amorphous In-Ga-Zn oxide (In:Ga:Zn = 3:2:1), O atom (bonded to 2 In, 1 Ga and 1 Zn at 1.94 to 2.53 Å), defect-free, quenched sample 7; r2SCAN (remark: such values missed their lab check; a learned potential made the glass); NQCC C_Q for ¹⁷O: 3.22 MHz; electric field gradient asymmetry parameter: 0.49
In₂O₃ with an amorphous structure, O atom (bonded to 4 In; 3.45 Å from the defect) at interstitial H (charge -1; as a hydroxyl; nearest metals In at 2.6 Å, In at 2.7 Å, In at 2.7 Å, In at 2.7 Å and In at 2.9 Å); LAK on r2SCAN geometries (remark: such values missed their lab check; a learned potential made the glass; it may ionize in a larger cell; metals trap two of the electrons, and in HSE06 such forms are almost never as stable as charge +1); NQCC C_Q for ¹⁷O: -1.01 MHz
amorphous In-Ga-Zn oxide (In:Ga:Zn = 2:1:3), O atom (bonded to 1 In and 3 Zn; 3.05 Å from the defect) at an O vacancy holding one H (charge -1; as H on metal; the missing O was bonded to 1 In and 3 Zn; nearest metals Zn at 2.0 Å, Zn at 2.2 Å, In at 2.2 Å, Zn at 2.4 Å and Zn at 3.2 Å); HSE06 on r2SCAN geometries (remark: such values missed their lab check; a learned potential made the glass; it may ionize in a larger cell; metals trap two of the electrons, and in HSE06 such forms are almost never as stable as charge +1); NQCC C_Q for ¹⁷O: 2.60 MHz
a-In-Zn-O (cation ratio In:Zn = 1:3), O atom (bonded to 1 In and 3 Zn; 3.48 Å from the defect) at an O vacancy with one H 3.9 Å away (charge -1; as H on metal; the missing O was bonded to 1 In and 3 Zn; the metals nearest to the vacant site are Zn at 1.5 Å, Zn at 1.7 Å, Zn at 1.8 Å, Zn at 2.6 Å and Zn at 2.9 Å); LAK on r2SCAN geometries (remark: such values missed their lab check; a learned potential made the glass; metals trap two of the electrons, and in HSE06 such forms are almost never as stable as charge +1; the sign means little, as η is near 1); NQCC C_Q for ¹⁷O: -2.15 MHz
a-Ga-Zn-O (cation ratio Ga:Zn = 1:5), O atom (bonded to 1 Ga and 3 Zn; 3.41 Å from the defect) at an O vacancy (charge 0; the missing O was bonded to 1 Ga and 3 Zn; nearest metals Ga at 1.5 Å, Zn at 1.6 Å, Zn at 2.7 Å, Zn at 2.8 Å and Zn at 3.1 Å); r2SCAN (remark: such values missed their lab check; a learned potential made the glass); NQCC C_Q for ¹⁷O: 1.71 MHz; electric field gradient asymmetry parameter: 0.34
a-In–Ga–Zn–O with cation ratio In:Ga:Zn = 1:2:1, O atom (bonded to 1 In, 1 Ga and 1 Zn; 3.22 Å from the defect) at an O vacancy holding one H (charge -1; as H on metal; the missing O was bonded to 1 In and 2 Ga; nearest metals Ga at 1.9 Å, Ga at 1.9 Å, Zn at 3.0 Å, Ga at 3.1 Å and Ga at 3.2 Å); HSE06 on r2SCAN geometries (remark: such values missed their lab check; a learned potential made the glass; it may ionize in a larger cell; metals trap two of the electrons, and in HSE06 such forms are almost never as stable as charge +1; includes a lasting rearrangement of the glass); NQCC C_Q for ¹⁷O: 6.52 MHz
a-In-Ga-O (cation ratio In:Ga = 1:2), O atom (bonded to 2 In and 1 Ga; 2.52 Å from the defect) at an O vacancy with two H 3.5 and 4.1 Å away (charge 0; as two H on metals; the missing O was bonded to 1 In and 2 Ga; the metals nearest to the vacant site are Ga at 2.0 Å, In at 2.0 Å, Ga at 2.3 Å, In at 3.0 Å and In at 3.5 Å); HSE06 on r2SCAN geometries (remark: such values missed their lab check; a learned potential made the glass); NQCC C_Q for ¹⁷O: 5.16 MHz
Ga₂O₃ with an amorphous structure, O atom (bonded to 3 Ga; 3.85 Å from the defect) at an O vacancy holding two H (charge 0; as two H on metals; the missing O was bonded to 3 Ga; nearest metals Ga at 1.8 Å, Ga at 1.9 Å, Ga at 2.0 Å, Ga at 2.8 Å and Ga at 3.2 Å); LAK on r2SCAN geometries (remark: such values missed their lab check; a learned potential made the glass); NQCC C_Q for ¹⁷O: 4.36 MHz
amorphous In-Ga-Zn oxide (In:Ga:Zn = 1:3:6), O atom (bonded to 2 Ga and 1 Zn; 3.29 Å from the defect) at an O vacancy holding one H (charge +1; as H on metal; the missing O was bonded to 2 Ga and 2 Zn; nearest metals Zn at 1.8 Å, Ga at 1.9 Å, Ga at 2.4 Å, Zn at 2.4 Å and Ga at 3.5 Å); r2SCAN (remark: such values missed their lab check; a learned potential made the glass); NQCC C_Q for ¹⁷O: 4.67 MHz; electric field gradient asymmetry parameter: 0.84
a-Ga-Zn-O (cation ratio Ga:Zn = 2:1), O atom (bonded to 2 Ga and 1 Zn at 1.85 to 1.98 Å), defect-free, quenched sample 8; HSE06 on r2SCAN geometries (remark: such values missed their lab check; a learned potential made the glass); NQCC C_Q for ¹⁷O: 4.30 MHz
amorphous In-Ga-Zn oxide (In:Ga:Zn = 1:3:2), O atom (bonded to 1 Ga and 3 Zn; 2.88 Å from the defect) at interstitial H (charge -1; as H on metal; nearest metals Zn at 1.6 Å, Ga at 1.9 Å, Ga at 2.7 Å, Zn at 2.7 Å and Zn at 3.6 Å); HSE06 on r2SCAN geometries (remark: such values missed their lab check; a learned potential made the glass; usually not the lowest form at this charge); NQCC C_Q for ¹⁷O: 3.49 MHz
a-In-Ga-O (cation ratio In:Ga = 2:1), O atom (bonded to 3 In and 1 Ga; 2.91 Å from the defect) at an O vacancy holding one H (charge -1; as H on metal; the missing O was bonded to 2 In and 1 Ga; nearest metals Ga at 1.5 Å, In at 2.0 Å, In at 2.6 Å, In at 3.2 Å and Ga at 3.2 Å); HSE06 on r2SCAN geometries (remark: such values missed their lab check; a learned potential made the glass; it may ionize in a larger cell; metals trap two of the electrons, and in HSE06 such forms are almost never as stable as charge +1); NQCC C_Q for ¹⁷O: 2.35 MHz
a-In-Zn-O (cation ratio In:Zn = 1:1), O atom (bonded to 3 In and 1 Zn at 1.95 to 2.53 Å), defect-free, quenched sample 7; r2SCAN (remark: such values missed their lab check; a learned potential made the glass); NQCC C_Q for ¹⁷O: -2.19 MHz; electric field gradient asymmetry parameter: 0.17
a-Ga-Zn-O (cation ratio Ga:Zn = 1:1), O atom (bonded to 2 Ga and 1 Zn; 2.96 Å from the defect) at an O vacancy (charge 0; the missing O was bonded to 1 Ga and 3 Zn; nearest metals Zn at 1.6 Å, Ga at 1.6 Å, Zn at 1.8 Å, Ga at 3.0 Å and Zn at 3.0 Å); HSE06 on r2SCAN geometries (remark: such values missed their lab check; a learned potential made the glass); NQCC C_Q for ¹⁷O: 6.42 MHz
amorphous InGaZnO₄ generated with a cooling rate of 3 K/ps, O atom (bonded to 1 In, 1 Ga and 1 Zn; 3.43 Å from the defect) at an O vacancy (charge +2; the missing O was bonded to 1 In and 1 Ga; nearest metals In at 2.3 Å, Zn at 2.9 Å, Ga at 3.1 Å, In at 3.2 Å and In at 3.3 Å); LAK on r2SCAN geometries (remark: such values missed their lab check; a learned potential made the glass; includes a lasting rearrangement of the glass); NQCC C_Q for ¹⁷O: 5.35 MHz
a-In–Ga–Zn–O with cation ratio In:Ga:Zn = 2:1:2, O atom (bonded to 2 In and 1 Zn at 1.87 to 2.08 Å), defect-free, quenched sample 6; r2SCAN (remark: such values missed their lab check; a learned potential made the glass); NQCC C_Q for ¹⁷O: 4.47 MHz; electric field gradient asymmetry parameter: 0.77